First-principles data

## Al5Pt11 (P2/m, monoclinic), neutral Vac_Pt (site 5 of 7), 32-atom simulation cell, Pt-rich chemical potentials
GGA-PBEsol results
energy of formation: 1.95 eV

## Ta2CaBaO6 (P4/mmm, tetragonal), neutral Vac_Ca, 40 atoms per supercell, pure elements as reference
SevenNet-l3i5 (machine-learned potential) results
energy of formation: 0.42 eV

## Pd7InBi2Te2 (I4/mmm), neutral In-on-Te antisite, 24-atom cell, from the pure elements
BEEF-vdW results
remark: doubtful: it includes the strain energy of another functional's geometry
energy of formation: -0.07 eV

## Sn3Br2I4 (P-3m1), neutral Li interstitial, 36-atom cell, from the pure elements
GGA-PBEsol results
remark: doubtful: it includes the strain energy of another functional's geometry
energy of formation: -0.47 eV

## Y6C2N (C2/m, monoclinic), neutral C_N, 36 atoms per supercell, pure elements as reference
HSE06 hybrid DFT results
remark: doubtful: it includes the strain energy of another functional's geometry
energy of formation: 2.28 eV

## Ta3MgB8 (P6/mmm, hexagonal), neutral H_i, 48 atoms per supercell, pure elements as reference
rVV10 results
remark: doubtful: it includes the strain energy of another functional's geometry
energy of formation: 1.01 eV

## Pb3SnS4 (Pmn21), neutral Pb vacancy (site 1 of 2), 32-atom cell, from the pure elements
r2SCAN meta-GGA results
energy of formation: 1.51 eV

## MoTa3As3P (Cm, monoclinic), neutral Vac_Ta (site 3 of 3), 24 atoms per supercell, pure elements as reference
PET-OMat-S (machine-learned potential) results
energy of formation: 2.01 eV

## RuBi2CaO6 (R3, rhombohedral), neutral F_i, 30 atoms per supercell, pure elements as reference
r2SCAN meta-GGA results
energy of formation: -2.63 eV

## In6NPSb4 (Pmm2, orthorhombic), neutral Vac_In (next to 2 P and 2 Sb), 24 atoms per supercell, pure elements as reference
r2SCAN meta-GGA results
energy of formation: 3.25 eV

## BiAg3Te4 (C2/m, monoclinic), neutral Ag_Te (next to 5 Ag and 1 Bi), 24 atoms per supercell, pure elements as reference
PET-OMat-S (machine-learned potential) results
energy of formation: 1.06 eV

## PdV4S8 (I-4m2, tetragonal), neutral O_i, 26 atoms per supercell, pure elements as reference
GGA-PBEsol results
energy of formation: -1.00 eV

## AlRu4Hf3 (R-3m, rhombohedral), neutral Vac_Ru (8-fold site), 32 atoms per supercell, pure elements as reference
GGA-PBEsol results
energy of formation: 2.05 eV

## Sn2Pd4ScMg (R-3m, rhombohedral), neutral Vac_Sn, 32 atoms per supercell, pure elements as reference
GAM results
remark: doubtful: it includes the strain energy of another functional's geometry
energy of formation: 2.66 eV

## Pb7Se3Te4 (Cm, monoclinic), neutral Te_Pb (site 7 of 7), 42 atoms per supercell, pure elements as reference
DFT-LDA results
remark: doubtful: it includes the strain energy of another functional's geometry
energy of formation: 1.79 eV

## NiIrBaAs2 (I-4m2, tetragonal), neutral Ni_i, 25 atoms per supercell, pure elements as reference
GGA-PBEsol results
energy of formation: 1.15 eV

## La3Zn2Sn2 (Immm), neutral La vacancy (7-fold site), 35-atom cell, from the pure elements
SevenNet-0 (machine-learned potential) results
energy of formation: 1.91 eV

## IrSr2N2 (I4/mmm, tetragonal), neutral Vac_Ir, 25 atoms per supercell, pure elements as reference
r2SCAN+SOC results
energy of formation: 1.89 eV

## ZnCd4S3Se2 (Cm, monoclinic), neutral Vac_Cd (site 2 of 4), 30 atoms per supercell, pure elements as reference
DFT-LDA results
remark: doubtful: it includes the strain energy of another functional's geometry
energy of formation: 3.65 eV

## GaFe8Hf3 (Cm, monoclinic), neutral Vac_Fe (site 2 of 4), 36 atoms per supercell, pure elements as reference
GGA-PBEsol results
energy of formation: 2.78 eV

## Sr2TiTaO6 (Fm-3m), neutral Ti vacancy, 40-atom cell, from the pure elements
DFT-LDA results
remark: doubtful: it includes the strain energy of another functional's geometry
energy of formation: 6.24 eV

## SrRh6SbAs3 (P-6m2), neutral Rh vacancy (11-fold site), 33-atom cell, from the pure elements
optB88-vdW results
remark: doubtful: it includes the strain energy of another functional's geometry
energy of formation: 0.12 eV

## Ga2NiFe4 (R-3m, rhombohedral), neutral Ni_Fe (next to 7 Fe, 4 Ga and 3 Ni), 28 atoms per supercell, pure elements as reference
HSE06 hybrid DFT results
remark: doubtful: it includes the strain energy of another functional's geometry
energy of formation: -0.89 eV

## MoV2TiO10 (P4, tetragonal), neutral F_i, 28 atoms per supercell, pure elements as reference
HSE06 hybrid DFT results
remark: doubtful: it includes the strain energy of another functional's geometry
energy of formation: -0.38 eV

## Ti3MgC (Pm-3m, cubic), neutral Vac_C, 40 atoms per supercell, pure elements as reference
OFR2 results
remark: doubtful: it includes the strain energy of another functional's geometry
energy of formation: 3.13 eV

## WMnGa2O8 (Cmmm, orthorhombic), neutral O_i, 24 atoms per supercell, pure elements as reference
N12 results
remark: doubtful: it includes the strain energy of another functional's geometry
energy of formation: 2.20 eV

## V2TiHf2S10 (P-3m1, trigonal), neutral Va_S (site 2 of 5), 45 atoms per supercell, pure elements as reference
PET-OMat-S (machine-learned potential) results
remark: doubtful: it includes the strain energy of another functional's geometry
energy of formation: 1.49 eV

## TaNb₂ReS₈ (Imm2, orthorhombic), neutral Re on the S site (site 2 of 4), 24-atom cell, from the pure elements
BEEF-vdW results
remark: doubtful: it includes the strain energy of another functional's geometry
energy of formation: 4.31 eV

## PdFe4Hf (F-43m, cubic), neutral Vac_Fe, 24 atoms per supercell, pure elements as reference
HSE06 hybrid DFT results
remark: doubtful: it includes the strain energy of another functional's geometry
energy of formation: 1.32 eV

## WMoGe2Si2 (P4/mmm), neutral Si-on-Mo antisite, 24-atom cell, from the pure elements
HSE06 hybrid DFT results
remark: doubtful: it includes the strain energy of another functional's geometry
energy of formation: 5.50 eV

## ZnCd6MgS8 (P-42m, tetragonal), neutral Vac_S (next to 3 Cd and 1 Mg), 32 atoms per supercell, pure elements as reference
optB88-vdW results
remark: doubtful: it includes the strain energy of another functional's geometry
energy of formation: 2.97 eV

## CuCrGeS4 (C2/m), neutral S-on-Ge antisite, 28-atom cell, from the pure elements
HSE06 hybrid DFT results
remark: doubtful: it includes the strain energy of another functional's geometry
energy of formation: 3.00 eV